compound, symmetry, functional, remark, magnetization M [Bohr magnetons per atom]
BaAcMnFeO6, F-43m, r2SCAN meta-GGA, -, 0.80
Tl3AlF6, C2/m, r2SCAN meta-GGA, -, 0.00
tantalum niobium sulfide Ta2NbS2, "Aem2, No. 39", r2SCAN+rVV10, -, 0.00
CsNiAsO4, "R-3, No. 148", r2SCAN+U, -, 0.00
monoclinic aluminium niobate, "C2/m, No. 12", r2SCAN meta-GGA, -, 0.00
tantalum niobium sulfide TaNbS4, "P-6m2, No. 187", rev-vdW-DF2, -, 0.00
Nd4O4Se3, "Amm2, No. 38", r2SCAN+rVV10, 4f moments left out, 0.00
lithium osmium vanadium oxide Li2OsVO6, "R3, No. 146", r2SCAN meta-GGA, -, 0.00
TaO2Cl2, "C2/c, No. 15", r2SCAN+rVV10, -, 0.00
vanadium gallium boride V2GaB2, "Pmmn, No. 59", r2SCAN meta-GGA, -, 0.00
strontium bismuth aluminum oxide Sr2BiAlO6, "C2/m, No. 12", r2SCAN meta-GGA, -, 0.00
MoB2O6, Pmn21, r2SCAN meta-GGA, -, 0.00